According to r2SCAN on HSE06 geometries, an O monovacancy (V_O) in ZnO (charge +1, spin 1/2, about C3v symmetry, nucleus: Zn with 4 O at 1.96 to 1.97 Å, 3.25 Å from the atom with the most spin) (remark: this charge is never the stable one) has a quadrupole coupling eQVzz/h of ⁶⁷Zn of -1.22 MHz and a net spin on the atom (in its Voronoi cell) of 0.002 electrons.